Compound & Symmetry & Case & Theory & Strain normal to the (001) plane [%] \\
\hline
PtS & P4₂/m & -0.75% biaxial strain in the (001) plane & HSE06 & 0.639 \\